First-principles data

transition-state theory on rev-vdW-DF2//r2SCAN+rVV10 (no better than guessing on published processes) predicts that the initial uptake of tetrakis(dimethylamido)hafnium after the inhibitor butanal (100 Pa; a full layer wherever it stays) on clean (0001) surface of ruthenium in comparison with amorphous HfO$_2$ bearing 6.7 OH per square nanometer (precursor partial pressure 10 Pa) (remark: this method missed its lab check on sticking probabilities; first steps on ideal surfaces, not a film's selectivity; one patch of a glass that a learned potential made; this approach missed its lab check on selectivity; uptake on HfO2 is rough; uptake on Ru(0001) may be too high) has a log10 of the uptake rate on Ru(0001) over that on HfO2 (150 °C) of -18.0, a log10 of the uptake rate on Ru(0001) over that on HfO2 (250 °C) of -16.6 and a log10 of the uptake rate on Ru(0001) over that on HfO2 (350 °C) of -15.4.